Simulation summary

niobium molybdenum arsenide (NbMoAs2) (Imm2), (100) facet, 6.7 Å thick by LDA -> work function 4.57 eV
Cu3Al4 (C2/m), (100) surface, 13.1 Å film by PBE+D3 -> D(E) averaged from about 0.2 eV below to about 0.2 eV above EF 0.333 states/eV per atom
SnMoO5 (P21/m) by HSE06@PBE -> calculated minimum direct band gap 4.555 eV
NbTiGeSi3(100) surface (C2), 6.3 Å thick by r2SCAN -> mean nearest-neighbor separation 2.559 Å, film thickness measured between the outermost atomic centers 4.448 Å, shortest interatomic distance 2.518 Å
TiSbSe2Te2 (Pm) by LDA+SOC -> D(E) averaged from about 0.2 eV below to about 0.2 eV above EF 0.386 states/eV per atom
palladium tantalum niobium selenide (PdTaNbSe6) (Cm), 2D slab, layer count 1 by PBE+D3(BJ) -> mean nearest-neighbor separation 2.533 Å, distance between the outermost atomic planes 3.949 Å, cell parameter a 3.347 Å, lattice parameter b 18.79 Å
titanium tungsten oxide (TiWO5) (Pmn21), (100) facet, 7.6 Å thick by r2SCAN -> specific surface energy 0.57 J m-2
Ni2SbTe2 (P63/mmc), sheet, 1 layer by r²SCAN+rVV10 -> calculated band gap Eg 0.00 eV
CuAu-ordered InCuSe2, Zn-for-In substitution, 1 of 8 replaced by r2SCAN (remark: doubtful) -> substitution energy 0.04 eV
S-phase Al2CuMg by PBEsol -> D(E) averaged from about 0.2 eV below to about 0.2 eV above EF 0.273 states/eV per atom
InSbTe3 (C2/m) by PBE+D3(BJ) -> calculated band gap Eg 0.00 eV
HfSiO4 (Pmma) by SevenNet-l3i5 (machine-learned potential) -> E_f -3.02 eV atom⁻¹; vs observed: HfSiO4 (hafnon (zircon structure), I41/amd): formation enthalpy = -2050.6 kJ/mol (298 K, drop solution calorimetry)
tin lead selenide (SnPbSe2) (P4/mmm) by PBE -> energy relative to the composition-weighted average of PbSe and SnSe in their Fm-3m forms 6.662 meV per atom
titanium ruthenium oxide (TiRu3O8) (Cmmm) by PBEsol -> D(E) averaged from about 0.4 eV below to about 0.4 eV above EF 0.629 states/eV per atom
Nb2GeSe(100) surface (Imm2), 5.2 Å thick by PET-MAD-S 1.6 (machine-learned potential) -> specific surface energy 1.98 J m-2
yttrium scandium indium nitride (YScInN3) (P3m1), Ti-for-Y substitution, 1 of 4 replaced by PBE -> cell parameter a 3.314 Å, unit cell dimension c 8.012 Å, doped-site bond distance d_avg, averaged over the 6 nearest neighbours 2.244 Å, relative variation of the volume per atom -2.914 %
ordered Hf0.2Zr0.8N(010) surface (Immm), 4.5 Å thick by vdW-DF (remark: doubtful: it includes the strain energy of another functional's geometry) -> specific surface energy 1.42 J m-2
Ti2Si3C5 (P3m1), In substituting for Ti (site 2 of 2), 1 in 6 by PBE (remark: doubtful: the moment doesn't fit the electron count, so bands are partly filled on this k-mesh) -> calculated max. energy gap near EF 1.388 eV, calculated energy gap between occupied and unoccupied states 0.000 eV
Fe5Co4Ni (P4/mmm) by PBEsol -> cell parameter a 2.800 Å, unit cell dimension c 14.03 Å, D_calc 8.658 g/cm³, mean nearest-neighbor separation 2.423 Å, shortest interatomic distance 2.415 Å
Si4GeC (Pm), Sb-for-Si substitution (site 7 of 8), 1 of 24 replaced by GFN1-xTB (tight binding) -> D(E) averaged from about 0.4 eV below to about 0.4 eV above EF 0.250 states/eV per atom
B20 CoSi (P213), Zn substituting for Co, 1 in 16 by PBE -> substitution energy 2.61 eV
Ta4NbMoC6 (Cm) by LDA -> mean atomic volume 10.7 Å^3/atom
ordered GaSb0.75P0.25 (P-43m), Se-for-Sb substitution, with 16.7% selenium by PBEsol -> D(E) averaged from about 0.4 eV below to about 0.4 eV above EF 0.172 states/eV per atom
sodium mercury oxide (Na2HgO2), (110)-oriented film, about 7 Å thick, with lead in place of the outermost mercury by PBE -> mean nearest-neighbor separation 2.206 Å, distance between the outermost atomic planes 7.265 Å, nearest-neighbour separation between a substitutional atom and the host film 2.141 Å